MACE-MPA-0 (machine-learned potential) predicts that Sc2ZnSi2 in P4/mbm has a compression modulus of 87 GPa.